Simulation summary

formula; system; method; remark; percolation barrier for permeation through the glass, measured from the free gas [eV]; E_TS − E_min for diffusion (TS: highest point of the easiest path through the glass, min: lowest-energy site) [eV]; zero-point vibrational energy correction to the permeation barrier height [eV]
a-SiO2 with a low mass density; one Ar atom, at one cell's limiting aperture, a ring window of 9 Si and 9 O atoms, centered 2.78 Å from the closest atom of the undeformed glass, nearest contact Ar–O 2.93 Å; r2SCAN+rVV10; "not checked against measurements; the glass is a bond-switching model"; -0.02; 0.21; 0.01